Computed values

Task: estimate the r²SCAN result for CdZnS2 (space group Pna21).
Answer: mean phonon frequency ⟨ω⟩ for Cd atoms 100 cm-1, mean phonon frequency ⟨ω⟩ for Zn atoms 147 cm-1 and mean phonon frequency ⟨ω⟩ for S atoms 261 cm-1

Task: estimate the r²SCAN result for Ca2PtO4 (space group Pbam, #55).
Answer: mean phonon frequency ⟨ω⟩ for Ca atoms 240 cm-1, mean phonon frequency ⟨ω⟩ for Pt atoms 188 cm-1 and mean phonon frequency ⟨ω⟩ for O atoms 440 cm-1

Q: What does r²SCAN give for Al4C2SeS (space group I-4, #82)?
A: The mean phonon frequency ⟨ω⟩ for Al atoms is 338 cm-1, the mean phonon frequency ⟨ω⟩ for C atoms is 629 cm-1, the mean phonon frequency ⟨ω⟩ for Se atoms is 177 cm-1 and the mean phonon frequency ⟨ω⟩ for S atoms is 271 cm-1.

Task: estimate the r²SCAN result for valentinite (Sb2O3).
Answer: mean phonon frequency ⟨ω⟩ for Sb atoms 157 cm-1 and mean phonon frequency ⟨ω⟩ for O atoms 410 cm-1

Q: What does r²SCAN give for Dy5Ni2Sb (space group I4/mcm)?
A: The mean phonon frequency ⟨ω⟩ for Dy atoms is 84 cm-1, the mean phonon frequency ⟨ω⟩ for Ni atoms is 124 cm-1 and the mean phonon frequency ⟨ω⟩ for Sb atoms is 109 cm-1.

Q: What does r²SCAN give for Ba7Ti2Ta4O21 (space group R-3m)?
A: The mean phonon frequency ⟨ω⟩ for Ba atoms is 112 cm-1, the mean phonon frequency ⟨ω⟩ for Ti atoms is 323 cm-1, the mean phonon frequency ⟨ω⟩ for Ta atoms is 179 cm-1 and the mean phonon frequency ⟨ω⟩ for O atoms is 407 cm-1.

Q: What does r²SCAN give for benitoite-type TlGe3TaO9?
A: The mean phonon frequency ⟨ω⟩ for Tl atoms is 35 cm-1, the mean phonon frequency ⟨ω⟩ for Ge atoms is 303 cm-1, the mean phonon frequency ⟨ω⟩ for Ta atoms is 177 cm-1 and the mean phonon frequency ⟨ω⟩ for O atoms is 467 cm-1.

Task: estimate the r²SCAN result for K2HfF6 (space group C2/c, #15).
Answer: mean phonon frequency ⟨ω⟩ for K atoms 134 cm-1, mean phonon frequency ⟨ω⟩ for Hf atoms 170 cm-1 and mean phonon frequency ⟨ω⟩ for F atoms 299 cm-1

Q: What does r2SCAN+U give for Mg2SnVO6 (space group P1, #1)?
A: The mean phonon frequency ⟨ω⟩ for Mg atoms is 332 cm-1, the mean phonon frequency ⟨ω⟩ for Sn atoms is 208 cm-1, the mean phonon frequency ⟨ω⟩ for V atoms is 318 cm-1 and the mean phonon frequency ⟨ω⟩ for O atoms is 452 cm-1.

Task: estimate the r²SCAN result for Ti3SnO8 (space group P2, #3).
Answer: mean phonon frequency ⟨ω⟩ for Ti atoms 303 cm-1, mean phonon frequency ⟨ω⟩ for Sn atoms 204 cm-1 and mean phonon frequency ⟨ω⟩ for O atoms 450 cm-1

Task: estimate the r2SCAN+rVV10 result for C7H7ClCoN2O4 (space group C2/c).
Answer: mean phonon frequency ⟨ω⟩ for Co atoms 182 cm-1, mean phonon frequency ⟨ω⟩ for C atoms 896 cm-1, mean phonon frequency ⟨ω⟩ for O atoms 507 cm-1, mean phonon frequency ⟨ω⟩ for N atoms 866 cm-1, mean phonon frequency ⟨ω⟩ for H atoms 1679 cm-1 and mean phonon frequency ⟨ω⟩ for Cl atoms 124 cm-1

Task: estimate the r2SCAN+U result for Tutton salt Rb2Mn(SO4)2·6H2O.
Answer: mean phonon frequency ⟨ω⟩ for Rb atoms 71 cm-1, mean phonon frequency ⟨ω⟩ for Mn atoms 177 cm-1, mean phonon frequency ⟨ω⟩ for H atoms 1702 cm-1, mean phonon frequency ⟨ω⟩ for S atoms 671 cm-1 and mean phonon frequency ⟨ω⟩ for O atoms 444 cm-1

Q: What does r2SCAN+rVV10 give for Rb2Hg2PdCl8 (space group C2/m, #12)?
A: The mean phonon frequency ⟨ω⟩ for Rb atoms is 73 cm-1, the mean phonon frequency ⟨ω⟩ for Hg atoms is 67 cm-1, the mean phonon frequency ⟨ω⟩ for Pd atoms is 155 cm-1 and the mean phonon frequency ⟨ω⟩ for Cl atoms is 167 cm-1.

Q: What does r2SCAN+rVV10 give for CsSmSiS4 (space group P2_12_12_1, #19)?
A: The mean phonon frequency ⟨ω⟩ for Cs atoms is 56 cm-1, the mean phonon frequency ⟨ω⟩ for Sm atoms is 105 cm-1, the mean phonon frequency ⟨ω⟩ for Si atoms is 402 cm-1 and the mean phonon frequency ⟨ω⟩ for S atoms is 242 cm-1.

Task: estimate the r2SCAN+rVV10 result for KGdTe2 (space group R-3m, #166).
Answer: mean phonon frequency ⟨ω⟩ for K atoms 115 cm-1, mean phonon frequency ⟨ω⟩ for Gd atoms 94 cm-1 and mean phonon frequency ⟨ω⟩ for Te atoms 94 cm-1

Task: estimate the r2SCAN+rVV10 result for RbCuCl3 (space group C2/c).
Answer: mean phonon frequency ⟨ω⟩ for Rb atoms 63 cm-1, mean phonon frequency ⟨ω⟩ for Cu atoms 149 cm-1 and mean phonon frequency ⟨ω⟩ for Cl atoms 162 cm-1

Q: What does r2SCAN+U give for huntite-type NdFe3(BO3)4?
A: The mean phonon frequency ⟨ω⟩ for Nd atoms is 127 cm-1, the mean phonon frequency ⟨ω⟩ for Fe atoms is 251 cm-1, the mean phonon frequency ⟨ω⟩ for B atoms is 889 cm-1 and the mean phonon frequency ⟨ω⟩ for O atoms is 501 cm-1.

Task: estimate the r²SCAN result for Mg4AgZn (space group I422).
Answer: mean phonon frequency ⟨ω⟩ for Mg atoms 185 cm-1, mean phonon frequency ⟨ω⟩ for Ag atoms 102 cm-1 and mean phonon frequency ⟨ω⟩ for Zn atoms 129 cm-1

Q: What does r²SCAN give for RbZn4As3 (space group P4/mmm, #123)?
A: The mean phonon frequency ⟨ω⟩ for Rb atoms is 63 cm-1, the mean phonon frequency ⟨ω⟩ for Zn atoms is 122 cm-1 and the mean phonon frequency ⟨ω⟩ for As atoms is 143 cm-1.

Q: What does r²SCAN give for YIrSn (space group Pnma, #62)?
A: The mean phonon frequency ⟨ω⟩ for Y atoms is 133 cm-1, the mean phonon frequency ⟨ω⟩ for Ir atoms is 100 cm-1 and the mean phonon frequency ⟨ω⟩ for Sn atoms is 142 cm-1.

Q: What does r²SCAN give for Cu4CrSe4 (space group I-42m, #121)?
A: The mean phonon frequency ⟨ω⟩ for Cu atoms is 125 cm-1, the mean phonon frequency ⟨ω⟩ for Cr atoms is 206 cm-1 and the mean phonon frequency ⟨ω⟩ for Se atoms is 151 cm-1.

Task: estimate the r²SCAN result for Sr2GeO4 (space group Pna2_1, #33).
Answer: mean phonon frequency ⟨ω⟩ for Sr atoms 136 cm-1, mean phonon frequency ⟨ω⟩ for Ge atoms 301 cm-1 and mean phonon frequency ⟨ω⟩ for O atoms 405 cm-1

Q: What does r²SCAN give for Sr6YGa(BO3)6 (space group R-3, #148)?
A: The mean phonon frequency ⟨ω⟩ for Sr atoms is 137 cm-1, the mean phonon frequency ⟨ω⟩ for Y atoms is 187 cm-1, the mean phonon frequency ⟨ω⟩ for Ga atoms is 231 cm-1, the mean phonon frequency ⟨ω⟩ for B atoms is 901 cm-1 and the mean phonon frequency ⟨ω⟩ for O atoms is 472 cm-1.

Q: What does r²SCAN give for Al(SeO4)F (space group C2/c, #15)?
A: The mean phonon frequency ⟨ω⟩ for Al atoms is 415 cm-1, the mean phonon frequency ⟨ω⟩ for Se atoms is 359 cm-1, the mean phonon frequency ⟨ω⟩ for O atoms is 490 cm-1 and the mean phonon frequency ⟨ω⟩ for F atoms is 363 cm-1.